Computed values

## polar Pca2₁ phase of HfO2 with 3.12 cat.% Mg and 3.12 cat.% Mo, 0 GPa, Hf30MgMoO64 quasirandom supercell, single configuration
r2SCAN+rVV10 results
remark: not checked against measurements
lattice constant a: 5.227 Å
lattice constant b: 5.009 Å
lattice constant c: 5.039 Å

## Ge(100)(2×1) with two H atoms per dimer (one on each Ge), etch step (*Ge)2(*GeH)GeCl + HF(g) → (*Ge)2GeClF + *GeH2 (HF breaking the Ge-Ge dimer bond), supercell cross-section 1.28 nm²
transition-state theory on HSE06-D3(BJ)//r2SCAN+rVV10 results
remark: r2SCAN+rVV10 missed its lab check on barriers
log10 of the rate of crossing the barrier in s⁻¹ (from the gas at 1 Torr, per free site, 25 °C): -17.7
log10 of the rate of crossing the barrier in s⁻¹ (from the gas at 1 Torr, per free site, 250 °C): -8.7
log10 of the rate of crossing the barrier in s⁻¹ (from the gas at 1 Torr, per free site, 600 °C): -3.8
log10 of the rate constant of crossing the barrier in s⁻¹ (from the adsorbed state, 25 °C): -13.1
log10 of the rate constant of crossing the barrier in s⁻¹ (from the adsorbed state, 250 °C): -2.1
log10 of the rate constant of crossing the barrier in s⁻¹ (from the adsorbed state, 600 °C): 3.7

## In-Ga-O in the amorphous phase (In:Ga at. ratio 1:2), In atom (with a share of the trapped electrons; neighbours O at 2.12, 2.14, 2.14, 2.15 and 2.40 Å; nearest metal Ga at 2.68 Å; 2.22 Å from the defect) at an O vacancy (charge 0; the missing O was bonded to 1 In and 2 Ga; nearest metals Ga at 1.2 Å, In at 2.2 Å, Ga at 2.6 Å, Ga at 2.8 Å and Ga at 3.5 Å)
LAK on r2SCAN geometries results
remark: such values missed their lab check, which had only other elements; a learned potential made the glass
quadrupole coupling C_Q of ¹¹⁵In: 197 MHz
field-gradient asymmetry η: 0.43

## SiH2Cl2 adsorbed on Ni/Si-terminated NiSi(111) precovered with 2.6 PF3 per nm², 1.16 nm² cell
RPBE//rev-vdW-DF2 results
remark: the same calculation in rev-vdW-DF2 missed its lab check on clean surfaces
adsorption energy (negative if bound): 0.49 eV
change in adsorption energy from the clean surface (positive if weaker): 0.29 eV

## amorphous In-Ga-Zn oxide (In:Ga:Zn = 1:1:4), Ga atom (neighbours O at 1.83, 1.85 and 1.87 Å; H at 1.61 Å; nearest metal Zn at 2.97 Å; 1.61 Å from the defect) at an O vacancy holding one H (charge -1; as H on metal; the missing O was bonded to 1 In, 1 Ga and 2 Zn; nearest metals Ga at 1.9 Å, Zn at 2.1 Å, In at 2.4 Å, Zn at 2.6 Å and In at 3.3 Å)
HSE06 ΔSCF on r2SCAN geometries results
remark: not checked against measurements; a learned potential made the glass; it may ionize in a larger cell; metals trap two of the electrons, and in HSE06 such forms are almost never as stable as charge +1; without the cell's charged background, about 0.2 eV higher per unit of positive charge
core-level Ga 2p binding-energy shift (relative to its element's mean in the defect-free film): 0.20 eV

## normal Si-Si bond in the near-interface region of SiO2 on (001)-oriented Si (model 3), 1.6 Å into the Si from interface 1, total charge 0, reaction: Si-Si + H2S → Si-SH + H-Si
r2SCAN+rVV10 + transition-state theory with a kT/h prefactor results
remark: one path at one site in one model; an end point may not be fully relaxed; more than one step, with one saddle converged; the products have a lower arrangement; not checked against measurements
log10 of the zero-point-corrected reverse rate per second (at 125 °C): 0.7
log10 of the zero-point-corrected reverse rate per second (at 400 °C): 5.9

## O dangling bond (backed by three Hf) with Cl in place of the O near the interface of amorphous HfO2 on monolayer WS2, 1.5 Å from interface 2 on the amorphous HfO2 side
r2SCAN+rVV10 results
remark: one site in one model; shallow levels aren't counted
stable charge across the gap of monolayer WS2: 0.00 e

## wurtzite BeO [P63mc, hexagonal], H_i–Va_O pair, charge +1, C3v symmetry, local vibrational mode: the highest of 2, 2-fold degenerate
PBEsol at r2SCAN's lattice results
remark: the H fills the vacancy; may lie within the host's longitudinal optical band
harmonic wavenumber: 1117 cm-1

## monoclinic HfO2 [P21/c, monoclinic], Li_i–In_Hf pair, charge -1, spin 1/2, about C1 symmetry, nucleus: Hf with 7 O at 2.04 to 2.24 Å, 3.6 Å from the atom with the most spin
HSE results
remark: hardly checked against measurements for such a metal; this charge is never the stable one; the orbital term is left out, and may be large; the isotropic part lacks core polarization
isotropic ¹⁷⁷Hf hyperfine coupling a: 9.88 MHz
axial ¹⁷⁷Hf hyperfine coupling b (A∥ = a + 2b): -0.34 MHz

## 2-atom Al cluster on β-Si3N4(10-10) with 4.5 NH2 and 4.5 NH per nm², non-reacted adsorption configuration
GGA-PBEsol results
remark: the same calculation in r2SCAN+rVV10 missed its lab check; may include a change of the surface itself; an atom lies within the surface
energy of the heaped or upright form less the flat-lying form: 0.15 eV

## gallium phosphide GaP, point defect H_i, spin magnetic moments of 0 and 1 μB in charge states +1 and 0, respectively, metastable in charge state +1
DD-r2SCAN + one-dimensional multiphonon theory with HSE06 coupling results
remark: one charge is never the lowest (negative U); other routes probably dominate; such values missed their lab check badly, and real capture can be far faster
direct multiphonon capture cross-section at 300 K (hole capture at charge 0): 3.1e-22 cm²

## Mo [Im-3m, cubic], ordered alloy formed by replacing 1 out of every 16 Mo atoms with Zn, neutral Mo15Zn supercell, space group Pm-3m, uniaxial tension along [100], transverse stresses relaxed
r²SCAN results
strain energy (at 15% tensile strain): 242.1 meV/atom

## Ga-Zn-O in the amorphous phase (Ga:Zn at. ratio 5:1), O atom (bonded to 3 Ga at 1.85 to 1.89 Å) (the highest in coupling of 4 such), pristine, quenched model 8
LAK on r2SCAN geometries results
remark: such values missed their lab check; a learned potential made the glass
quadrupole coupling C_Q of ¹⁷O: 5.34 MHz

## bare Ni(111), ordered monolayer of the carboxylic acid C13H10O2 (R-COOH → RCOO* + ½ H2, R = biphenyl-4-yl), 4.81 molecules per nm², 2 per cell
BEEF-vdW on rev-vdW-DF2 geometries results
remark: not checked against measurements
reaction energy per molecule (from the uncoated surface and the gas, negative if favourable): -1.04 eV
work function of the uncoated surface: 5.28 eV

## a-In2O3, O atom (bonded to 4 In; 2.70 Å from the defect) at an O vacancy with one H 2.6 Å away (charge -1; as H on metal; the missing O was bonded to 4 In; the metals nearest to the vacant site are In at 1.8 Å, In at 2.1 Å, In at 2.3 Å, In at 3.0 Å and In at 3.9 Å)
LAK on r2SCAN geometries results
remark: such values missed their lab check; a learned potential made the glass; it may ionize in a larger cell; metals trap two of the electrons, and in HSE06 such forms are almost never as stable as charge +1; the sign means little, as η is near 1
quadrupole coupling C_Q of ¹⁷O: 2.57 MHz

## layer of atomic O on the Mo/Si-terminated tetragonal MoSi2(110) surface, O coverage of 5.6 atoms/nm²
BEEF-vdW on rescaled rev-vdW-DF2 geometries results
remark: the same calculation in rev-vdW-DF2 missed its lab check on pure metals
mean adsorption energy per O atom (O taken from gaseous H2O minus H2, negative if exothermic): -0.78 eV